Relaxed structures from a DFT study of the etch step CF3I(g) → I and CF3, at the surface (CF3I breaking its C-I bond) on monolayer MoS2, with one top S in 16 missing

They can include metastable forms, forms that only their symmetry keeps from distorting, and reference structures, such as a clean host or a free molecule. Many lattices were held, and may come from another functional. Learned potentials proposed many of the starting structures, and made any amorphous part.

A slab (1 C, 3 F, 1 I, 16 Mo and 31 S atoms), relaxed in r2SCAN+rVV10 with the first atom held:
52
Lattice="12.6927 0 0 -6.3464 10.9922 0 0 0 22.5" pbc="T T F"
S 1.587 0.916 6.052
S 4.761 0.939 6.003
S 7.941 0.939 6.002
S 0.006 3.677 6.02
S 3.171 3.691 5.999
S 6.352 3.693 5.993
S 9.534 3.693 5.998
S -1.586 6.447 6.018
S 1.598 6.446 6.018
S 4.757 6.447 6.012
S 7.947 6.447 6.012
S 0.005 9.187 6.014
S 11.117 0.916 6.051
S -3.196 9.203 6.054
S 3.205 9.202 6.054
S 6.351 9.211 6.156
Mo 0.005 1.862 7.599
Mo 3.187 1.871 7.565
Mo 6.352 1.862 7.551
Mo 9.516 1.872 7.563
Mo -1.58 4.608 7.566
Mo 1.592 4.608 7.566
Mo 4.761 4.603 7.551
Mo 7.943 4.604 7.551
Mo 6.353 7.309 7.568
Mo -3.167 7.352 7.585
Mo 0.006 7.355 7.57
Mo 3.178 7.352 7.586
Mo -1.573 10.11 7.573
Mo 1.584 10.11 7.573
Mo -4.732 10.133 7.671
Mo 4.742 10.134 7.67
S 4.778 0.957 9.119
S 7.926 0.957 9.118
S 0.006 3.707 9.134
S 3.186 3.701 9.117
S 6.352 3.69 9.102
S 9.519 3.702 9.116
S -1.575 6.433 9.128
S 1.586 6.433 9.129
S 4.759 6.41 9.129
S 7.945 6.41 9.129
S 0.005 9.188 9.125
S 1.631 1.01 9.154
S 11.072 1.011 9.152
S -3.104 9.181 9.155
S 3.114 9.182 9.155
I 6.35 9.227 9.725
F 0.006 1.32 11.746
C 6.287 10.969 11.674
F 5.135 10.596 12.282
F -5.387 10.486 12.424

A slab (1 C, 3 F, 1 I, 16 Mo and 31 S atoms), relaxed in r2SCAN+rVV10 with the first atom held:
52
Lattice="12.6927 0 0 -6.3464 10.9922 0 0 0 22.5" pbc="T T F"
S 1.587 0.916 6.052
S 11.103 0.845 6.128
S 4.72 0.894 6.07
S 7.913 0.884 6.068
S -0.028 3.61 6.088
S 3.151 3.634 6.076
S 6.324 3.634 6.062
S 9.499 3.629 6.066
S -1.625 6.388 6.064
S 1.575 6.391 6.074
S 4.762 6.407 6.106
S 7.879 6.393 6.114
S -3.234 9.137 6.087
S -0.024 9.129 6.053
S 3.192 9.147 6.12
S 6.344 9.131 6.257
Mo 6.321 1.804 7.62
Mo 9.49 1.81 7.631
Mo 4.741 4.55 7.626
Mo 7.908 4.532 7.63
Mo -1.618 4.561 7.623
Mo 1.562 4.557 7.624
Mo -3.204 7.276 7.643
Mo -0.03 7.3 7.616
Mo -1.605 10.048 7.61
Mo 1.548 10.044 7.626
Mo 0.011 1.781 7.661
Mo 3.139 1.813 7.657
Mo 6.309 7.243 7.733
Mo 3.149 7.297 7.657
Mo 4.716 10.044 7.746
Mo -4.748 10.169 7.653
S 1.577 0.933 9.236
S 4.758 0.876 9.183
S 7.898 0.888 9.176
S 11.038 0.937 9.228
S 6.322 3.62 9.183
S 9.499 3.634 9.18
S -0.027 3.652 9.183
S 3.158 3.667 9.175
S 4.691 6.322 9.227
S 7.949 6.318 9.213
S -1.6 6.383 9.187
S 1.542 6.38 9.185
S -3.171 9.134 9.16
S -0.039 9.128 9.172
S 3.07 9.122 9.219
I 6.21 9.037 9.935
C 1.617 1.187 11.246
F 2.089 2.36 11.644
F 2.393 0.216 11.729
F 0.382 1.034 11.722

A slab (1 C, 3 F, 1 I, 16 Mo and 31 S atoms), relaxed in r2SCAN+rVV10 with the first atom held:
52
Lattice="12.6927 0 0 -6.3464 10.9922 0 0 0 22.5" pbc="T T F"
S 1.587 0.916 6.052
S 4.764 0.941 6.002
S 7.944 0.941 6.002
S 0.009 3.677 6.022
S 3.171 3.693 5.999
S 6.354 3.697 5.992
S 9.539 3.694 5.999
S -1.582 6.444 6.019
S 1.599 6.444 6.019
S 4.756 6.448 6.009
S 7.953 6.448 6.008
S 0.008 9.186 6.013
S 11.12 0.915 6.051
S -3.191 9.202 6.055
S 3.207 9.202 6.055
S 6.354 9.211 6.151
Mo 4.762 4.606 7.55
Mo 7.947 4.606 7.549
Mo 0.008 1.862 7.6
Mo 3.189 1.872 7.564
Mo 6.354 1.864 7.551
Mo 9.519 1.872 7.563
Mo -1.576 4.607 7.567
Mo 1.593 4.607 7.567
Mo 6.354 7.309 7.562
Mo -3.163 7.352 7.586
Mo 0.008 7.353 7.571
Mo 3.179 7.352 7.586
Mo -1.57 10.111 7.573
Mo 1.586 10.111 7.573
Mo -4.73 10.131 7.67
Mo 4.746 10.132 7.67
S 4.781 0.959 9.118
S 7.928 0.959 9.118
S 0.008 3.705 9.135
S 3.187 3.703 9.117
S 6.355 3.694 9.1
S 9.521 3.703 9.116
S -1.572 6.431 9.13
S 1.588 6.431 9.13
S 4.762 6.411 9.128
S 7.946 6.412 9.127
S 0.008 9.188 9.125
S 1.633 1.008 9.153
S 11.075 1.009 9.153
S -3.1 9.182 9.154
S 3.116 9.181 9.154
I 6.354 9.219 9.725
C 6.334 10.914 11.685
F 0.004 1.266 11.751
F 5.228 10.497 12.345
F -5.287 10.47 12.383

A slab (1 C, 3 F, 1 I, 16 Mo and 31 S atoms), relaxed in r2SCAN+rVV10 with the first atom held:
52
Lattice="12.6927 0 0 -6.3464 10.9922 0 0 0 22.5" pbc="T T F"
S 1.587 0.916 6.052
S 6.331 9.174 5.994
S 4.747 0.933 6.106
S 7.911 0.934 6.106
S 11.073 0.914 6.053
S -0.017 3.678 6.081
S 3.168 3.675 6.097
S 6.329 3.674 6.107
S 9.494 3.673 6.094
S -1.605 6.427 6.081
S 1.572 6.428 6.082
S 4.766 6.421 6.057
S 7.894 6.421 6.053
S -3.195 9.197 6.052
S -0.017 9.186 6.095
S 3.162 9.197 6.054
Mo -0.017 1.815 7.608
Mo 3.151 1.837 7.647
Mo 9.509 1.836 7.647
Mo -1.607 4.592 7.638
Mo 1.575 4.592 7.638
Mo 7.91 4.605 7.647
Mo -0.017 7.348 7.638
Mo -3.217 7.359 7.609
Mo 3.183 7.359 7.611
Mo 6.332 7.402 7.567
Mo -4.825 10.062 7.565
Mo -1.616 10.091 7.647
Mo 1.581 10.092 7.648
Mo 4.794 10.061 7.567
Mo 6.329 1.847 7.665
Mo 4.751 4.606 7.651
S 1.523 0.856 9.159
S 4.73 0.923 9.214
S 7.928 0.924 9.213
S 11.137 0.856 9.164
S -0.016 3.654 9.177
S 3.152 3.681 9.202
S 6.331 3.692 9.214
S 9.507 3.68 9.2
S -1.624 6.439 9.176
S 1.59 6.439 9.177
S 4.785 6.509 9.167
S 7.878 6.503 9.162
S -3.279 9.172 9.162
S -0.018 9.171 9.2
S 3.243 9.173 9.163
I 6.214 9.081 11.866
F -4.097 10.701 12.278
F 0.438 0.877 12.451
C -5.345 10.698 12.743
F -5.299 10.571 14.066

A slab (1 C, 3 F, 1 I, 16 Mo and 31 S atoms), relaxed in r2SCAN+rVV10 with the first atom held:
52
Lattice="12.6927 0 0 -6.3464 10.9922 0 0 0 22.5" pbc="T T F"
S 1.587 0.916 6.052
S 6.331 9.176 5.996
S 4.75 0.935 6.103
S 7.916 0.934 6.105
S 11.075 0.915 6.054
S -0.017 3.678 6.081
S 3.167 3.674 6.093
S 6.332 3.675 6.103
S 9.496 3.674 6.094
S -1.605 6.429 6.082
S 1.572 6.429 6.08
S 4.767 6.422 6.051
S 7.897 6.423 6.051
S -3.194 9.197 6.051
S -0.014 9.187 6.094
S 3.165 9.198 6.054
Mo -0.015 1.816 7.61
Mo 3.153 1.837 7.645
Mo 9.511 1.837 7.648
Mo -1.607 4.594 7.638
Mo 1.576 4.593 7.636
Mo 4.752 4.606 7.645
Mo 7.911 4.606 7.645
Mo -0.015 7.349 7.637
Mo -3.216 7.361 7.611
Mo 3.186 7.36 7.609
Mo 6.331 7.4 7.564
Mo -4.824 10.064 7.564
Mo -1.613 10.093 7.645
Mo 1.585 10.092 7.648
Mo 4.795 10.063 7.568
Mo 6.332 1.848 7.663
S 1.526 0.857 9.162
S 4.733 0.926 9.21
S 7.93 0.925 9.212
S 11.139 0.857 9.164
S -0.014 3.657 9.175
S 3.154 3.682 9.198
S 6.331 3.694 9.21
S 9.507 3.683 9.2
S -1.623 6.44 9.178
S 1.592 6.439 9.175
S 4.787 6.504 9.161
S 7.875 6.504 9.16
S -3.276 9.176 9.161
S -0.016 9.172 9.2
S 3.248 9.171 9.164
F 6.408 9.166 10.923
C 6.317 8.886 12.226
F 5.296 8.053 12.403
I -4.54 8.004 12.928
F 6.062 10.017 12.877
